Simulation summary

TiMo3Ge8 in Pm by rVV10 (remark: doubtful: it includes the strain energy of another functional's geometry) → enthalpy of mixing ΔH_mix from the Pnma end members TiGe2 and MoGe2 22.37 meV atom⁻¹